First-principles data

## LiBaInAs2 in No. 10
hybrid DFT (HSE06) results
calculated band gap: 0.8 eV

## NaMgP in No. 62
hybrid DFT (HSE06) results
calculated band gap: 2.5 eV